gas-phase reaction B(NMe2)2(OH) → B(NMe2)(OH) + NMe2 by r²SCAN-D4//PBE0-D3(BJ) (remark: not checked against measurements) => bond dissociation enthalpy at 298 K 418.7 kJ/mol
SiH₂Br on Mo(111) by rev-vdW-DF2 (remark: some starts fell apart, so it may be short-lived) => shortest bond from adsorbate Si to surface Mo 2.42 Å, shortest bond from adsorbate H to surface Mo 1.97 Å, shortest bond from adsorbate Br to surface Mo 2.66 Å, longest Si-H bond length within the adsorbate 1.61 Å, Si-Br bond length within the adsorbate 2.49 Å
methylated a-SiO₂ slab modeling SiOCH, bearing 2.8 Si-CH₃ groups and 1.4 OH groups per nm², reaction O-H* + RuCpEt(CO)2 → O-RuEt(CO)2* + CpH (RuCpEt(CO)2 = dicarbonyl(cyclopentadienyl)(ethyl)ruthenium) at a full inhibitor layer of acetic acid (bound by AcOH + OH* → C2H3O2* + H2O; 0.7 per nm²), in-plane cell area 1.45 nm² by rev-vdW-DF2//r²SCAN+rVV10 (remark: not checked against measurements; one patch of a glass that a learned potential made; the slab may have a lower form) => transition-state energy (relative to the separated reactants) 1.23 eV, activation barrier (from the adsorbed state) 1.76 eV, shift of the transition-state energy by the inhibitor (inhibited less uninhibited surface, each at its best site) 0.63 eV, reaction energy (from the separated reactants to the adsorbed products) 0.98 eV, reaction energy (from the separated reactants to the separated products) 1.90 eV
free-standing HfO₂ slab (parent phase: monoclinic P21/c, orientation: (001), cation layers: 6), each face losing 1 O per 26 Å² and gaining 2 F for every O lost by HSE06 on r²SCAN+rVV10 geometries (remark: not checked against measurements; the k-mesh can miss a band edge) => ionisation energy (mean of both faces) 8.30 eV, electron affinity (mean of both faces) 2.69 eV, theoretical band gap (counting any surface states) 5.61 eV
YSi (Cmcm), 0.2 at.% excess Si by r²SCAN + dilute-defect thermodynamics (remark: this method missed its lab check on diffusion in compounds) => effective activation energy at 300 °C of diffusion by the Y interstitial, formation plus migration (along b) 9.38 eV
Pca21-phase ZrO₂ with Nb on 12.5% and vacancies on 3.12% of the cation sites, the vacancies compensating the dopant charge, fully relaxed, single Zr₂₇Nb₄O₆₄ SQS by r²SCAN+rVV10 (remark: not checked against measurements) => lattice constant a 5.263 Å, lattice constant b 5.033 Å, lattice constant c 5.071 Å
WCl₆ adsorbed on Cl-terminated Si(100)-(2×1) with one Cl per dimer atom, 0.85 intact molecules per nm² by r²SCAN+rVV10 (remark: not checked against measurements) => adsorption energy (negative if bound) -0.36 eV
AlN in the wurtzite structure, (0001) epitaxial film, -3% biaxial strain, polarization reversal of 48 formula units along the lowest path found without constraints by HSE06 on r²SCAN+rVV10 geometries (remark: not checked against measurements) => switching barrier 106.9 meV per formula unit
clean Al(111), Zn atom (in C2H5Zn; bonded to C, and to 3 Al of the surface) of reacted ZnEt2 (split into C2H5Zn (on Al) and C2H5 (on Al)), coverage 0.91 × 10¹⁴ cm⁻² by RPBE ΔSCF on r²SCAN+rVV10 geometries (remark: its lab check passed, but had no case like this; its calibration, in a metal, may not carry over; other products may be lower) => core-level Zn 2p3/2 binding energy (from the Fermi level, calibrated to one measured line) 1021.41 eV
the gas-phase dissociative ionization e⁻ + SiF3(O2CH) → SiF2(O2CH)⁺ + F + 2 e⁻ by B2GP-PLYP-D3(BJ)//ωB97X-D3(BJ) (remark: not checked against measurements) => thermochemical threshold energy at 0 K 14.03 eV
a-InGaZnO (In:Ga:Zn = 1:1:4), Ga atom (bonded to 4 O; 3.10 Å from the defect) at an O vacancy holding two H (charge 0; as two H on metals; the missing O was bonded to 2 Ga and 1 Zn; nearest metals Zn at 1.9 Å, Ga at 1.9 Å, Ga at 2.1 Å, Ga at 3.0 Å and Ga at 3.1 Å) by r²SCAN (remark: such values missed their lab check; a learned potential made the glass; includes a lasting rearrangement of the glass; the sign means little, as η is near 1) => quadrupole coupling C_Q of ⁷¹Ga -5.9 MHz, field-gradient asymmetry η 0.91
CHCHC adsorbed at the (011) face of IrSi with Si termination (axis convention b < a < c) by optB88-vdW//rev-vdW-DF2 (remark: the same calculation in rev-vdW-DF2 missed its lab check) => formation energy (against CH4(g) and H2(g)) 3.81 eV
alpha-Ga2O3 (R-3c), Zr on Ga's site, charge +1 by HSE => distance from Zr to O (the 3 nearest O) 2.00 Å, stretching force constant between Zr and O (the 3 nearest O) 12.0 eV/Å², distance from Zr to O (the 4th to 6th nearest O) 2.15 Å, stretching force constant between Zr and O (the 4th to 6th nearest O) 4.4 eV/Å²
Mo solute at the (202̄1)[12̄10] STGB in hcp Ru, replacing Ru, 4.18 solute atoms per nm² by r²SCAN + Landauer transport (remark: this method missed its lab check on pure metals' clean boundaries; may not be converged) => specific resistance added to the clean boundary's 0.098 fΩ m², specific resistance 0.565 fΩ m², mean electron reflection probability 45.9 %, Landauer conductance per area 0.8125 ×10¹⁵ S/m²
Cu (Fm3̄m, no. 225), (110)[001] shear loading, all other σij = 0 by r²SCAN (remark: not checked against measurements; in r2SCAN an instability sets in before the peak) => engineering shear strain at the peak stress 26.4 %
tetragonal ZrO₂:Ce (P42/nmc, Ce at 18.8% of cations), fully relaxed, single Zr₂₆Ce₆O₆₄ SQS by HSE (remark: the same calculation in r2SCAN+rVV10 missed its lab check) => mean static permittivity (at fixed strain) 49.7, lowest principal static permittivity (at fixed strain) 21.8, middle principal static permittivity (at fixed strain) 61.7, highest principal static permittivity (at fixed strain) 65.7